Calculated properties

SbSe in P-3m1 was studied in HSE06 with spin-orbit coupling, where its Eg (HSE06+SOC) equals 0.00 eV, its signed inversion gap at the HSE06 level (positive if normal, negative if inverted) equals -0.30 eV and its HSE06 topological band gap equals 0.00 eV.
Within Boltzmann equation in r²SCAN+rVV10, GaSiSe in R-3m (temperature: 300) is found to have a r2SCAN BTE lattice thermal conductivity at 300 K, averaged over x, y and z of 23.87 W/m-K, a r2SCAN BTE phonon thermal conductivity κph in the direction of poorest heat conduction at 300 K of 2.14 W/m-K, a ratio of the largest to the smallest principal lattice thermal conductivity at 300 K in r2SCAN with van der Waals interactions of 16.3, a mean phonon Γ/ω (r2SCAN+vdW, 300 K) of 0.6 % and a wave-like tunneling fraction of the lattice thermal conductivity at 300 K from the Boltzmann transport equation with r2SCAN of 0.20 %.
GaGe2Si4As in Pmm2 (temperature: 300) was studied in Boltzmann equation in PET-MAD, on a structure that the potential relaxed and DFT didn't, where its direction-averaged lattice thermal conductivity at 300 K from the phonon BTE with a machine-learning interatomic potential equals 49.99 W/m-K, its MLIP-BTE lattice thermal conductivity κL in the best-conducting direction at 300 K equals 56.53 W/m-K, its smallest eigenvalue of κ_lat (ML potential, phonon BTE, T = 300 K) equals 41.88 W/m-K, its ratio of maximum to minimum directional lattice thermal conductivity at 300 K from the Boltzmann transport equation with a machine learning interatomic potential equals 1.35, its directionally averaged lattice thermal conductivity κL of the isotopically pure crystal at 300 K from the phonon BTE with an ML potential equals 53.96 W/m-K and its MLIP-predicted mean relative line width of the phonon modes at 300 K from the Peierls-Boltzmann equation equals 0.41 %.
Ti3TaFe2NiIrAs4 in Cm was studied in r²SCAN, where its mass density equals 8.87 g/cm³, its energy relative to the most stable decomposition products equals 47 meV per atom and its cohesive energy per atom equals 5.22 eV/atom.
Within r²SCAN, the Sc2WO6(110) surface in P4_2/mnm is found to have a surface formation energy of 0.9 J/m².
Within HSE06 with independent particles, Cs3MnBr5 in I4/mcm is found to have a HSE06 Abbe number of 35.9, a HSE06 high-frequency dielectric constant in the independent-particle approximation of 2.91 and an optical absorption coefficient at 193 nm (HSE06 bands) of 25.85 per μm.
the ErNiZnSi2(131) surface in Cmmm (ISPIN = 1) was studied in r²SCAN, where its workfunction equals 4.1 eV.
Sr2Pb in Fm-3m (temperature: 300) was studied in Boltzmann equation in r²SCAN, where its average lattice thermal conductivity at 300 K (r2SCAN) equals 2.79 W/m-K, its r2SCAN BTE phonon thermal conductivity κph in the direction of poorest heat conduction at 300 K equals 2.79 W/m-K, its κph anisotropy ratio (max/min, 300 K, r2SCAN-BTE) equals 1.00, its mean relative phonon linewidth at 300 K (BTE, r2SCAN) equals 2.03 % and its wave-like tunneling fraction of the lattice thermal conductivity at 300 K from the Boltzmann transport equation with r2SCAN equals 4.47 %.
Mg2PdAgGeSb in Pmm2 was studied in r²SCAN+rVV10, where its lowest principal plasma energy equals 4.96 eV, its ratio of the two largest principal plasma energies (smaller/larger) equals 0.97, its solar absorptivity of a planar surface equals 38 %, its visible light transmittance of a film 10 nm thick equals 76 %, its plasmonic quality factor −ε1/ε2 at 633 nm equals 1.25 and its 633 nm reflectivity equals 59 %.
Within r²SCAN+rVV10, Cs2Te2S in Pnma is found to have an E_f of -1.0 eV/atom.
Within r²SCAN, the disilicon tritelluride(11-1) surface in Cm is found to have a surface formation energy of 0.2 J/m².
Within Boltzmann equation in the hybrid HSE06, Sr6Ni5O15 in R32 (temperature: 300) (remark: without scattering by spins) is found to have a HSE06-BTE ⟨κl⟩ at 300 K of 2.04 W/m-K, a smallest eigenvalue of κ_lat (HSE06, phonon BTE, T = 300 K) of 1.67 W/m-K and a ratio of maximum to minimum directional lattice thermal conductivity at 300 K from the Boltzmann transport equation with HSE06 of 1.67.
Sc5TiN6 in C2/m was studied in linear response in r²SCAN, where its λe-ph equals 0.25.
Within r²SCAN, K2NiH4 in I4/mmm is found to have a mass density of 1.94 g/cm³, an energy relative to the most stable decomposition products of 20 meV per atom and a cohesive energy per atom of 2.50 eV/atom.
hafnium oxysulfide in P2_13 (carriers: holes) was studied in PBEsol, with HSE06's band energies, where its full-matrix-element hole mobility along the axis where it is largest equals 42 cm2/V·s, its hole mobility weighted by the density-of-states effective mass to the power 3/2 equals 75 cm2/V·s, its τm (holes) equals 26 fs, its magnitude of the thermoelectric power α for hole doping of 10¹⁸ cm⁻³ within that model equals 490 μV/K, its relative contribution of acoustic modes to the resistivity of holes, to the nearest 5% equals 10 % and its m*_DOS,h (HSE06 bands) equals 1.48 m0.
Li7I8 in C2 was studied in r²SCAN+D4, where its lowest optical phonon frequency ω_opt(Γ) equals 10 cm^-1, its highest zone-centre phonon wavenumber with the longitudinal-optical (LO) correction equals 342 cm^-1 and its smallest eigenvalue of the total (electronic + ionic) static dielectric tensor equals 4.60.